Calculated properties

We ran PET-OMat-S (machine-learned potential) on NbWSSe3 [Pmn2_1] (remark: doubtful: it includes the strain energy of another functional's geometry) and found that its formation energy is -0.75 eV/atom.